Calculations on a Zn atom (bonded to 4 O; 3.59 Å from the defect) at an O vacancy (charge +2; the missing O was bonded to 4 Zn; nearest metals Zn at 2.4 Å, Zn at 2.5 Å, Zn at 2.6 Å, Zn at 2.6 Å and Zn at 3.3 Å) in amorphous In-Zn-O with In:Zn = 1:3 with LAK on r²SCAN geometries (remark: such values missed their lab check; a learned potential made the glass; includes a lasting rearrangement of the glass) yield a ⁶⁷Zn quadrupole coupling constant (C_Q) of -26.9 MHz. With LAK + defect scattering theory, we obtain for N substituting for W in an off-center position in tetragonal W₅Si₃ (space group I4/mcm) (the 4b W site) (remark: not checked against measurements; spin-orbit coupling would change it) a direction-averaged residual resistivity per atomic percent in the dilute limit of 59.3 μΩ cm per at.%. With transition-state theory on HSE06-D3(BJ)//r²SCAN+rVV10, we obtain for the reaction [C5H7O2]* + Ru(tmm)(CO)3 → [C5H7O2]Ru(tmm)(CO)2* + CO (Ru(tmm)(CO)3 = tricarbonyl(trimethylenemethane)ruthenium) at a full inhibitor layer of acetylacetone (enol) (bound by Hacac + OH* → C5H7O2* + H2O; 3.1 per nm²) on amorphous Ta2O5 with 4.7 OH per nm² (1.27 nm² cell, gas at 10 Pa) (remark: not checked against measurements; an unconfirmed saddle; one patch of a glass that a learned potential made; the slab has a lower form; with estimated vibrations) a common logarithm of the net per-site reaction rate in s⁻¹ at 150 °C, competition from other reactions ignored of -19.6, a common logarithm of the net per-site reaction rate in s⁻¹ at 250 °C, competition from other reactions ignored of -16.0 and a common logarithm of the net per-site reaction rate in s⁻¹ at 350 °C, competition from other reactions ignored of -13.5. Calculations on a Cl atom (in Cl3Zr; bonded to Zr; one of 3 alike) of the adsorbed product of the step Si-H* + ZrCl4 → Si-ZrCl3* + HCl on Si(100)-(2×1), with one H on each dimer atom (coverage 0.85 per nm²) with PBEsol ΔSCF on r²SCAN+rVV10 geometries (remark: its lab check passed, but had no case like this; the product may have lower forms) yield a Cl 2p3/2 binding energy (referenced to the vacuum level of the adsorbate-free surface, calibrated to one measured line) of 204.15 eV. With HSE06 ΔSCF, we obtain for an O atom (bonded to 3 Al at 1.83 to 1.90 Å; 2.5 Å from the defect's centre; 1.3 Å into the amorphous Al2O3 from the interface at the N face (000-1) of Al0.25Ga0.75N) at an O vacancy (charge 0; 3.2 Å into the amorphous Al2O3 from the interface at the N face (000-1) of Al0.25Ga0.75N) in a stack of Al₂O₃/Al₀.₂₅Ga₀.₇₅N(0001) interface (remark: atoms' shifts narrowly missed their lab check; one small model of the interface; the glass has partly ordered) a ΔE_B(O 1s) referenced to the average line position inside the a-Al₂O₃ layer without the defect of 0.25 eV. Calculations on a freestanding 3.08-nm-thick (111)-oriented thin film of cubic Rh (space group Fm-3m) (14 atomic layers, 300 K, current along [10-1]) with PBEsol + non-self-consistent spin-orbit coupling on rescaled r²SCAN geometries (remark: not checked against measurements; functionals differ widely on its moments) yield a Sharvin conductance per unit width with E_F shifted by -0.2 eV of 75.8 G₀/nm, a Sharvin conductance per unit width with E_F shifted by -0.1 eV of 73.7 G₀/nm, a Sharvin conductance per unit width with E_F shifted by +0.1 eV of 73.0 G₀/nm and a Sharvin conductance per unit width with E_F shifted by +0.2 eV of 72.9 G₀/nm. Calculations on a C atom (in C3H6O2; bonded to 2 H and 2 C) of reacted EtCOOH (turned into C4H9O2 (with CH3 from the slab, on Si)) on (101) surface of α-cristobalite SiO₂ bearing 2.4 trimethylsiloxy and 2.4 OH groups per square nanometer (coverage 0.61 per nm²) with PBEsol ΔSCF on r²SCAN+rVV10 geometries (remark: not checked against measurements; one of several forms of this termination; other products may be lower) yield a core-level C 1s binding-energy shift (relative to C bonded to 2 H and 2 C in gaseous EtCOOH) of -2.02 eV. With detailed balance with unit sticking on r²SCAN+rVV10//rev-vdW-DF2, we obtain for CO/W(110) (remark: the same calculation in rev-vdW-DF2 missed its lab check on binding energies) a desorption rate constant at 200 °C, log10(k/s⁻¹) of -8.1, a desorption rate constant at 300 °C, log10(k/s⁻¹) of -3.9 and a desorption rate constant at 400 °C, log10(k/s⁻¹) of -1.0. With B2GP-PLYP-D3(BJ)//ωB97X-D3(BJ), we obtain for the gas-phase dissociative ionization e⁻ + TiCpF3 → TiCpF2 + F⁺ + 2 e⁻ (remark: not checked against measurements) a thermodynamic threshold energy at 0 K of 22.74 eV. With HSE06-D3//r²SCAN+rVV10, we obtain for atomic O adsorbed on hydroxylated wurtzite ZnO(10-10), with 3.0 terminal OH, 3.0 bridging OH and 3.0 H2O per nm² (coverage 0.75 per nm², reacted: O2H (with OH from the surface, on Zn)) (remark: not checked against measurements; other products may be lower) a reactive adsorption energy from the gas (negative if exothermic) of -1.73 eV. With HSE06 on r²SCAN geometries, we obtain for R3m-phase InGaZnO₄ doped on the In site at Nb/(Nb + In) = 11.1 at.% (1.4×10²¹ Nb atoms/cm³) (crystal with Ga and Zn in separate layers, periodic array of neutral dopants, at the undoped r2SCAN lattice, site symmetry m, no spin-orbit coupling) (remark: not checked against measurements; another form is close in energy, and other methods may prefer it) a net magnetic moment per dopant of 1 μB, an atom-resolved magnetic moment M(Nb) of 0.79 μB and a local magnetic moment on the neighbors of Nb of -0.01 μB. With rev-vdW-DF2, we obtain for H* + WO(OH)* → H₂O* + WO* on Si-terminated tetragonal WSi₂(112) (remark: this method puts whole depositions too far uphill) a reaction energy for separately adsorbed reactants and products of 1.26 eV. With r²SCAN+rVV10, we obtain for the reaction N-H* + SiMe3(NHSiMe3) → N-SiMe3* + SiMe3(NH2) (first ligand exchange) on β-Si₃N₄(0001) with mixed NH₂ (6.0 per nm²) and NH (6.0 per nm²) termination (1.50 nm² cell) (remark: this method missed its lab check on barriers) an activation barrier from the adsorbed state of 2.10 eV, a ΔE_TS with reactants at infinite separation as reference of 1.46 eV, a backward barrier from the adsorbed products of 2.14 eV and an overall energy barrier including desorption (largest rise from any state to a later one) of 2.10 eV. With LDA on r²SCAN+rVV10 geometries, we obtain for a slab model of the monoclinic ZrO₂ (110) surface (P21/c, free-standing, 8 cation layers) (with 1 × (O replaced by 2 Cl) on each face per 39 Å² cell) (remark: not checked against measurements) a surface energy per unit area (mean of both faces, relative to the crystal and free HCl and H2O at 0 K) of 0.65 J m⁻², a ΔE vs. bulk m-phase (P21/c) and free HCl and H₂O at 0 K of 194.6 meV per cation, a substitution energy per O replaced with 2 Cl, relative to the clean slab, with HCl as reactant and H₂O as by-product (negative if exothermic) of -2.203 eV and a magnitude of the vacuum-level offset between the two faces of 0.00 eV. Calculations on an O atom (bonded to 1 H at 0.99 Å and 2 Si at 1.74 to 1.88 Å; bonded to the added H; 1.1 Å into the amorphous SiO2 from the interface) at interstitial H (charge +1; 1.3 Å into the amorphous SiO2 from the interface) in a stack of SiO₂/Si₀.₇₅Ge₀.₂₅(110) stack with the Si₀.₇₅Ge₀.₂₅ coherently strained to silicon with r²SCAN ΔSCF on HSE06 geometries (remark: atoms' shifts narrowly missed their lab check; one small model of the interface) yield an E_B(O 1s, with defect) − E_B(O 1s, same atom without defect) of 3.04 eV. Calculations on interstitial silicon within the layer of free-standing single-layer 2H-WSe₂ with r²SCAN+rVV10 (remark: the same atoms are lower as another defect; not checked against measurements) yield a formation energy when neutral (from diamond-structure Si) of 3.82 eV. With ωB97X-D3(BJ), we obtain for the transition state for the gas-phase silylation reaction CuI + Si₂H₆ → Cu(SiH₃) + SiH₃I (singlet path) a r(Cu–I) for the bond being broken of 2.41 Å, a Mayer bond order of the breaking Cu–I bond of 0.81, a length of the breaking Si–Si bond of 3.16 Å, a Mayer bond order of the breaking Si-Si bond of 0.16, a r_Cu–Si (forming bond) of 2.28 Å and a Mayer bond order of the developing copper–silicon bond of 0.82. With one-shot HSE06 on r²SCAN+rVV10 orbitals and geometries, we obtain for an isolated slab with 8 metal-atom layers built from bulk ferroelectric Pca21 Hf₀.₅Zr₀.₅O₂ in the (011) orientation (polar axis c, Hf and Zr in alternate planes, with 1 HCl taken up on each face per 37 Å² cell) (remark: not checked against measurements; it may have no barrier to the lower form; sensitive to the arrangement of H; only metastable; the k-mesh can miss a band edge) an electron affinity χ of the positively poled surface, referenced to the bulk conduction band minimum of 1.62 eV and an electron affinity of the P− face measured from the bulk E_C of 4.23 eV. Calculations on silver diffusing interstitially in tetragonal Ti₂CN (space group I4₁/amd) (an ordered alloy) with r²SCAN (remark: not checked against measurements) yield an energy barrier for migration parallel to [100] of 1.53 eV, a migration barrier in all three dimensions of 1.62 eV, a solution energy at the highest saddle point, relative to bulk Ag of 12.47 eV, an E_int − E_min, with E_int for the true interstitial and E_min for the lowest-energy form, on a host site of 0.59 eV and an E_m for the direct interstitial mechanism, solute never residing on a host site of 0.94 eV. Calculations on the elementary step CH₃C(CH)CH* + * → CH₃CCH* + CH* on Mo(110) with RPBE//rev-vdW-DF2 (remark: not checked against measurements) yield a reaction energy for separately adsorbed reactants and products of -1.12 eV. With r²SCAN-D4//ωB97X-D3(BJ), we obtain for the gas-phase ion-pair formation e⁻ + SeCl(OEt) → Se(OEt)⁺ + Cl⁻ + e⁻ (remark: not checked against measurements) a thermodynamic threshold energy at 0 K of 7.56 eV. With HSE06 ΔSCF on r²SCAN geometries, we obtain for an O atom (neighbours Zn at 1.95 Å (which has 4 O), Zn at 2.12 Å (5 O), In at 2.16 Å (5 O), In at 2.17 Å (5 O); 3.87 Å from the defect) at interstitial H (charge -1; as H on metal; nearest metals Zn at 1.6 Å, In at 2.0 Å, Zn at 2.3 Å, Zn at 2.8 Å and In at 3.3 Å) in amorphous In-Zn-O with In:Zn = 1:2 (remark: not checked against measurements; a learned potential made the glass; usually not the lowest form at this charge; without the cell's charged background, about 0.2 eV higher per unit of positive charge) a XPS chemical shift ΔE_b of the O 1s level relative to its mean in the defect-free film of -0.18 eV. With HSE06 on r²SCAN geometries, we obtain for interstitial C at the core of the basal 90° Shockley partial dislocation with Si core atoms in hexagonal SiC (space group P6₃mc) (4H polytype, Burgers vector 1/3⟨1-100⟩, line along ⟨11-20⟩, glide plane (0001), core structure: glide set, with the double-period reconstruction, one defect per 12.3 Å of line) (remark: not checked against measurements) a Fermi level above the bulk VBM at which the defect in the bulk changes between charge states +2 and +1 of 0.99 eV, a Fermi level above the bulk VBM at which the defect in the bulk changes between charge states +1 and 0 of 1.52 eV, a Fermi level above the bulk VBM at which the defect in the bulk changes between charge states 0 and -1 of 2.58 eV and a Fermi level above the bulk VBM at which the defect in the bulk changes between charge states -1 and -2 of 2.69 eV. With r²SCAN, we obtain for the complex formed by a hydrogen interstitial defect and a hydrogen interstitial defect in 2H-MoS₂ (2H polytype, at the measured lattice, charge 0) (remark: such values missed their lab check, which had only other elements) a S 2p ΔBE (initial state, defective minus perfect crystal, 3-atom average at 2.4 Å from the defect center) of 0.02 eV, a S 2p ΔBE (initial state, defective minus perfect crystal, 3-atom average at 2.5 Å from the defect center) of 0.02 eV, a Mo 3d ΔBE (initial state, defective minus perfect crystal, 6-atom average at 3.6 Å from the defect center) of 0.02 eV, a S 2p ΔBE (initial state, defective minus perfect crystal, 2-atom average at 4.0 Å from the defect center) of 0.00 eV and a Mo 3d ΔBE (initial state, defective minus perfect crystal, 6-atom average at 4.8 Å from the defect center) of -0.03 eV. With ωB97M-V/SMD//B3LYP-D4, we obtain for the aqueous cleavage of the Ge-Ge bond of GeH2(OH)-GeH3 (a cluster model of germanium) by HF (3 further explicit waters, etchant at 1 mol/L, associative path) (remark: this method missed its lab check) an E_el(reactant complex) − E_el(separated reactants) of -31.6 kJ mol⁻¹, a relative electronic energy of TS1 (Ge–F formation and 4 H transfers, separated reactants taken as zero) of 11.5 kJ mol⁻¹, an electronic energy ΔE of the first intermediate (an adduct) with the separated reactants as zero of -48.3 kJ mol⁻¹, an electronic energy of the second intermediate (bond cleaved, new group on the central atom) relative to the separated reactants of 93.9 kJ mol⁻¹, a TS3 electronic energy relative to the sum of the isolated reactant energies (2-fold H transfer) of 94.6 kJ mol⁻¹ and an electronic energy of the product complex relative to the isolated reactants of -41.6 kJ mol⁻¹. Calculations on W substituting for Al at the Σ3 (111)[1-10] symmetric tilt grain boundary in CsCl-type IrAl (most stable site, one solute atom per 0.62 nm²) with r²SCAN yield a solute-to-nearest-Ir distance for the W solute of 2.72 Å, a solute-to-nearest-Al distance for the W solute of 3.15 Å, a W solute charge from Bader analysis of 1.17 e and a W solute Voronoi volume of 17.1 Å^3. With r²SCAN, we obtain for an O atom (bonded to 3 Ga; 3.25 Å from the defect) at an O vacancy (charge 0; the missing O was bonded to 3 Ga; nearest metals Ga at 1.6 Å, Ga at 1.6 Å, Ga at 1.9 Å, Ga at 3.4 Å and Ga at 3.5 Å) in amorphous-phase Ga₂O₃ (remark: not checked against measurements; a learned potential made the glass; with the core hole its sign may differ) an initial-state contribution to the O 1s binding energy shift from the average over O atoms in the defect-free film of -0.12 eV and a defect-induced initial-state shift in the O 1s binding energy of the same atom of -0.21 eV. Calculations on gaseous GeMe3(CF3) (name: trimethyl(trifluoromethyl)germane) with B2GP-PLYP-D3(BJ)//ωB97X-D3(BJ) (remark: not checked against measurements) yield a vertical ionization potential of 10.80 eV and an adiabatic ionisation potential (AIP) of 9.45 eV. With r²SCAN+rVV10, we obtain for Cu(100) + 23.7 O/nm² (adsorbed on the bare surface) (1.01 nm² cell) (remark: a rebuilt layer, which a real surface needn't reach; its electronic state is in doubt; r2SCAN+rVV10's magnetism here may be an artefact) a pre-modification mean Bader charge, lifted surface Cu bonded to 2 added O of -0.01 e, a mean q_Bader(Cu) after modification, lifted surface Cu bonded to 2 added O atoms of 0.66 e, a pre-modification mean bond distance of intact back bonds to Cu for lifted surface Cu coordinated by 2 added O of 2.509 Å and an average length of the intact Cu–Cu back bonds after surface modification, for a lifted surface Cu bonded to 2 added O of 2.679 Å. With scalar-relativistic r²SCAN, we obtain for a neutral Mo atom interacting with a neutral Ba atom in vacuum (lowest electronic state found, positive if the Ba end is positive) a dipole moment at R = 1.4 Å of 0.52 D, a dipole moment at R = 1.5 Å of 0.39 D, a dipole moment at R = 1.6 Å of 0.58 D, a dipole moment at R = 1.8 Å of 1.35 D, a dipole moment at R = 2 Å of 2.50 D and a dipole moment at R = 2.2 Å of 5.28 D. With scalar-relativistic CCSD(T), we obtain for a neutral Ru atom interacting with a neutral Xe atom in vacuum (lowest electronic state found, classical scattering by the repulsive part of the potential, by centre-of-mass energy) (remark: not checked against measurements) a momentum-transfer cross section at 100 eV of 5.50 Å² and a momentum-transfer cross section at 300 eV of 3.56 Å². With HSE06 on r²SCAN geometries, we obtain for an O atom (bonded to 2 In and 1 Zn; 3.39 Å from the defect) (the lower in coupling of 2 such) at an O vacancy (charge +2; the missing O was bonded to 4 In; nearest metals In at 2.1 Å, In at 2.2 Å, In at 2.6 Å, In at 2.9 Å and In at 3.5 Å) in In-Ga-Zn oxide (amorphous, 2:1:1 metal atomic ratio) (remark: such values missed their lab check; a learned potential made the glass) a ¹⁷O quadrupole coupling constant (C_Q) of 3.40 MHz.